Calculated properties

Crystal	Space group	Case	Theory	Remark	Result
the reaction CHCHCHCHCH* → CHCHCHCHC* + H* on W(110)	-	-	RPBE//rev-vdW-DF2	not checked against measurements	reaction energy E_rxn, non-interacting separate adsorbates -0.68 eV
dissociation of adsorbed MoOCl4 into adsorbed MoCl4 and O on H-precovered Mo(110) (10.7 H atoms per nm²)	-	1.12 nm² cell	rev-vdW-DF2	this method missed its lab check on clean surfaces' barriers; the layer rearranges into a higher form than its reference, and a lower one may exist; no saddle, as the path falls straight to the products	Ea,app along the proposed path (gas-phase reactant as reference) -4.26 eV
B1 TiC	-	Ti-site Ag	RPBE	not checked against measurements	V_rel 3.8 Å3; slope of the defect formation energy versus biaxial strain in the (001) plane (tensile positive) -85 meV/%; slope of defect formation energy vs. axial tensile strain, uniaxial stress in the [100] direction -34 meV/%
the gas-phase reaction Si(OiPr)4 → SiH(OiPr)3 + Me2CO	-	-	PBE0-D3(BJ)	not checked against measurements	ΔH_298K for the reaction 174.8 kJ mol⁻¹; ΔS(298 K, 1 bar) for the reaction 207 J/(mol K)
gas-phase dissociative ionization e⁻ + Rh(C5Me5)(CO) → Rh(CO)⁺ + C5Me5 + 2 e⁻	-	-	B2GP-PLYP-D3(BJ)//ωB97X-D3(BJ)	not checked against measurements; a ground state's spin is unsure	thermochemical threshold at 0 K 11.28 eV
amorphous InGaZnO4 (cooled at 270 K/ps)	-	O atom (bonded to 2 Ga and 1 Zn; 2.67 Å from the defect) at an O vacancy holding one H (charge -1; as H on metal; the missing O was bonded to 1 In, 1 Ga and 2 Zn; nearest metals Ga at 1.9 Å, In at 2.2 Å, Zn at 2.2 Å, Zn at 2.7 Å and Zn at 3.6 Å)	LAK on r2SCAN geometries	such values missed their lab check; a learned potential made the glass; it may ionize in a larger cell; metals trap two of the electrons, and in HSE06 such forms are almost never as stable as charge +1	¹⁷O C_Q 4.54 MHz
zinc blende ZnO	-	stress-free	r2SCAN+rVV10	-	cell length a 4.539 Å
Ga2O3 with an amorphous structure	-	Ga atom (bonded to 4 O at 1.83 to 1.89 Å) (the lower in coupling of 2 such), defect-free, quenched sample 3	HSE06 on r2SCAN geometries	such values missed their lab check; a learned potential made the glass	C_Q(⁷¹Ga) -15.8 MHz
Hf-substituted perovskite SrTiO3 (1 Hf on Ti sites per 4 formula units)	-	(111) film clamped to the lattice of SrRuO3, space group P1	GGA-PBEsol	not checked against measurements; for one orientation of the dopants	energy of the strained cell relative to the stress-free cell 13.2 meV per formula unit; average in-plane stress (tensile positive) -3.2 GPa; biaxial misfit strain (+ tensile, − compressive) -1.06 %
ordered Hf0.5Zr0.5O2	No. 7	defect pair of O-site F and O-site C, polar orthorhombic phase, Hf and Zr in alternate (001) planes, charge -3, on the O site with 2 Hf at 2.12 to 2.24 Å and 2 Zr at 2.15 to 2.26 Å and the O site with 2 Hf at 2.04 to 2.13 Å and 1 Zr at 2.17 Å, atom: F with 2 Hf at 2.13 to 2.43 Å, 1 Zr at 2.14 Å and 6 O at 2.41 to 2.73 Å, part of the defect	PBEsol ΔSCF on r2SCAN geometries	such values missed their lab check, which had only other elements	F 1s XPS chemical shift vs. F on the O site (q = +1) -0.72 eV
D022 Al3V	-	r2SCAN structure	LAK	-	ρ₀λ product along a (constant mean free path approximation) 120 ×10⁻¹⁶ Ω m²; resistivity–mean free path product for transport along c, constant-λ approximation 65.2 ×10⁻¹⁶ Ω m²; resistivity times electron mean free path (same λ for all states, from the directional mean of the conductivity) 93.8 ×10⁻¹⁶ Ω m²
gas-phase ion-pair formation e⁻ + SiI(NMe2) → Si(NMe2)⁺ + I⁻ + e⁻	-	-	CCSD(T)//ωB97X-D3(BJ)	not checked against measurements	thermochemical threshold at 0 K 6.41 eV